{"formula": "Hf2N2Se", "sg": "P63/mmc", "case": "Se vacancy", "xc": "r2SCAN with HSE06 band edges", "remark": "further charges may be stable", "number of unpaired electrons (q = +2)": 0.00, "number of unpaired electrons (q = +1)": 1, "number of unpaired electrons (q = 0)": 0.00}
{"formula": "tetragonal Cs₂PtCl₄(100) surface", "sg": "No. 123", "case": "terminated by half a plane of Cs, with 2 Cl beneath, from the bulk band edges", "xc": "r2SCAN+rVV10", "EA [eV]": 2.01}
{"formula": "monoclinic Gd₃BiO₃", "sg": "No. 12", "case": "Bi–Gd antisite pair, charge: 0", "xc": "r2SCAN meta-GGA", "formation energy of a pair of neighbouring anti-site defects [eV]": 5.20}
{"formula": "orthorhombic SrBiO₂Br", "sg": "No. 63", "case": "bromine-on-oxygen antisite", "xc": "DD-RSH-CAM", "remark": "further charges may be stable", "ε(+/-) − E_v [eV]": 3.65, "E_c − ε(+/-) [eV]": 1.62}
{"formula": "triclinic C₈H₁₄ClGaN₆S₂", "sg": "No. 2", "case": "substitutional oxygen impurity at the chlorine site", "xc": "r2SCAN+rVV10 with HSE06 band edges", "ε(0/-) − E_v [eV]": 0.72, "E_c − ε(0/-) [eV]": 1.56}
{"formula": "Co5Ni", "sg": "P-62m", "case": "(10-11) surface, ending in half a plane of Co over Co, Co and Ni", "xc": "r2SCAN meta-GGA", "surface relaxation Δz of the outer Co atoms (relative to the slab center, outward positive) [Å]": -0.16}
{"formula": "tetragonal CuHg₂GaS₄", "sg": "No. 82", "case": "hydrogen in an interstitial position", "xc": "r2SCAN with HSE06 band edges", "ε(+/0) − E_v [eV]": 0.97, "E_c − ε(+/0) [eV]": 0.00}
{"formula": "orthorhombic Au₂SiS₃", "sg": "No. 36", "xc": "r2SCAN+rVV10", "minimum silicon–sulfur bond distance d_min [Å]": 2.13, "minimum gold–sulfur bond distance d_min [Å]": 2.33}
{"formula": "Cu₂Zn₀.₂₅Mg₀.₇₅SiSe₄", "sg": "No. 31", "case": "random-alloy phase", "xc": "r2SCAN meta-GGA", "formation energy per atom [eV/atom]": -0.60}
{"formula": "Cu2TiSe3", "sg": "C2/m", "case": "Al on Ti's site, in the growth that favours it most", "xc": "r2SCAN with HSE06 band edges", "defect formation energy of the 0 charge state for E_F at the valence band edge [eV]": 1.26, "defect formation energy of the -1 charge state for E_F at the valence band edge [eV]": 1.37}
{"formula": "orthorhombic Ba₂DyCu₃O₇(001) surface", "case": "Ba-terminated, with O beneath", "xc": "r2SCAN meta-GGA", "work function Φ [eV]": 1.91}
{"formula": "triclinic SrNi₂(PO₄)₂(010) surface", "sg": "No. 2", "case": "NiO-terminated, with O, O, P and O beneath, from the bulk band edges", "xc": "HSE06 hybrid DFT", "EA [eV]": 2.67}